Simulation summary

MnPtAu2 (P4/mmm, No. 123) / DFT (r2SCAN) / hyperbolic bandwidth 0.00 eV / average imaginary part of the interband relative permittivity (800–2500 nm) 43
FeNi3 (R-3m, No. 166) / DFT (r2SCAN) / average partial charge on iron by Bader partitioning 0.23 e / average partial charge on nickel by Bader partitioning -0.08 e
NiPd (Cmcm, No. 63) / DFT (r2SCAN) / ε_1 at 633 nm -13 / ε″(633 nm) 23
Sc4NiCu2Al (R-3m, No. 166) / DFT (r2SCAN) / free-carrier plasma frequency 4.24 eV / RMS Fermi velocity 4.09 ×10⁵ m/s / ρ·λ 11.8 ×10⁻¹⁶ Ω m² / lowest Drude plasma frequency 3.81 eV / maximum plasma frequency 4.44 eV / resistivity scaling figure of merit ρλ for the best axis 10.8 ×10⁻¹⁶ Ω m²
Ir4Al (I4/m, No. 87) / DFT (r2SCAN) / Al-site V_zz 0.37 ×10²¹ V/m² / Al quadrupolar asymmetry parameter η_Q 0.00 / size of the Al NMR quadrupolar coupling C_Q 1.32 MHz / maximum aluminum nuclear quadrupole resonance (NQR) frequency 0.397 MHz
DyMoO4Cl (C2/m) / DFT (r2SCAN) / bulk modulus 81 GPa
Ag2Au8Ga (C2/m, No. 12) / DFT (r2SCAN) / computed VBM–CBM gap 0.00 eV
Rb3TlRu2O8 (P-3m1, No. 164) / DFT (r2SCAN) / m* of holes parallel to the (001) plane 19 m_e / c-axis hole effective mass 27 m_e
Sr3Ag4Sb4 (Immm) / r2SCAN+rVV10 / partial DOS of Sr 4d states at E_F per eV and Sr atom 0.12 / partial DOS of Ag 4d states at E_F per eV and Ag atom 0.038 / partial DOS of Sb 5s states at E_F per eV and Sb atom 0.013 / partial DOS of Sb 5p states at E_F per eV and Sb atom 0.25
Cs2K3NaI6 (C2/m, No. 12) / r2SCAN+rVV10 / size of the Na NMR quadrupolar coupling C_Q 0.615 MHz / maximum sodium nuclear quadrupole resonance (NQR) frequency 0.318 MHz
LiMnO4·3H2O (P63mc) / r2SCAN+rVV10 / m* of holes parallel to the (001) plane 38 m_e / c-axis hole effective mass 6.2 m_e
Fe2Ni6Au (C2/m) / DFT (r2SCAN) / partial DOS of Fe 3d states at E_F per eV and Fe atom 0.48 / partial DOS of Ni 3d states at E_F per eV and Ni atom 0.77 / partial DOS of Au 5d states at E_F per eV and Au atom 0.17
Ca2LaGeN (P4/mmm) / DFT (r2SCAN) / density of states at the Fermi level 0.022 per eV per atom
BaScHS2 (P4/mmm, No. 123) / DFT (r2SCAN) / Ba 5p PDOS per atom integrated over occupied states 6.0 / VBM-referenced center of mass of the occupied Ba 5p partial DOS -12.09 eV / Sc 3d PDOS per atom integrated over occupied states 1.6 / H 1s PDOS per atom integrated over occupied states 1.4 / VBM-referenced center of mass of the occupied H 1s partial DOS -2.44 eV / S 3p PDOS per atom integrated over occupied states 5.1
YSc2S2 (R-3m, No. 166) / DFT (r2SCAN) / ħω_p (intraband, unscreened) 2.64 eV / smallest eigenvalue of the unscreened plasma frequency tensor 2.55 eV / lowest plasmon frequency 17.90 eV / −ε_1/ε_2 at 633 nm 0.58 / solar-weighted absorptance of an optically thick sample 45 % / daylight transmission at 10 nm thickness 47 %
TiNbSi (P-62m, No. 189) / DFT (r2SCAN) / ħω_p (intraband, unscreened) 2.16 eV / smallest eigenvalue of the unscreened plasma frequency tensor 1.94 eV / lowest plasmon frequency 19.10 eV / −ε_1/ε_2 at 633 nm 0.14 / solar-weighted absorptance of an optically thick sample 43 % / daylight transmission at 10 nm thickness 21 %